DFT results

GGA-PBEsol predicts that GaAl$_4$As$_3$Sb$_2$ (I$\bar{4}$m2, no. 119) has a formation enthalpy of -0.25 eV atom⁻¹.
r2SCAN+SOC gives Nb$_3$WMo$_2$ (Imma, no. 74) (remark: doubtful: it includes the strain energy of another functional's geometry) a formation enthalpy of -0.10 eV atom⁻¹.
GGA-PBEsol gives La$_2$S$_2$Po (P$\bar{3}$m1, no. 164) a formation enthalpy of -1.95 eV atom⁻¹.
DFT-LDA gives SnCd$_2$HgS$_4$ (I$\bar{4}$, no. 82) a formation enthalpy of -0.48 eV atom⁻¹.
optB88-vdW predicts that ZrPdGe (Pnma) (remark: doubtful: it includes the strain energy of another functional's geometry) has a formation enthalpy of -0.87 eV atom⁻¹.
LAK gives Rb2Al2Se3S (P1) a formation enthalpy of -1.37 eV atom⁻¹.
optB88-vdW predicts that LaPtPdAl$_2$ (P4/nmm, no. 129) (remark: doubtful: it includes the strain energy of another functional's geometry) has a formation enthalpy of -1.06 eV atom⁻¹.
r2SCAN meta-GGA gives UGeTe (I4/mmm) (remark: doubtful: it includes the strain energy of another functional's geometry) a formation enthalpy of -0.69 eV atom⁻¹.
PET-MAD-S 1.6 (machine-learned potential) gives Au$_2$AgSn$_4$ (R$\bar{3}$m, no. 166) a formation enthalpy of -0.05 eV atom⁻¹.
vdW-DF-cx gives Zr5TiSn2 (Pm) (remark: doubtful: it includes the strain energy of another functional's geometry) a formation enthalpy of -0.36 eV atom⁻¹.
r2SCAN+D3(BJ) gives ZrHfS$_3$Se (Cm, no. 8) a formation enthalpy of -1.80 eV atom⁻¹.
HSE06 hybrid DFT predicts that Ga$_4$Al$_2$PSb$_3$As$_2$ (P1, no. 1) has a formation enthalpy of -0.35 eV atom⁻¹.
GGA-PBEsol gives Sc$_4$In$_4$Te$_3$Se$_5$ (Cm, no. 8) a formation enthalpy of -1.04 eV atom⁻¹.
HSE06 hybrid DFT gives Lu3NiGa2InGe2 (Amm2) (remark: doubtful: it includes the strain energy of another functional's geometry) a formation enthalpy of -0.60 eV atom⁻¹.
DFT-LDA gives Pt$_2$NiCu$_9$ (P$\bar{3}$m1, no. 164) (remark: doubtful: it includes the strain energy of another functional's geometry) a formation enthalpy of -0.04 eV atom⁻¹.
GGA-PBEsol gives PtSi$_2$ (Pnnm, no. 58) a formation enthalpy of -0.50 eV atom⁻¹.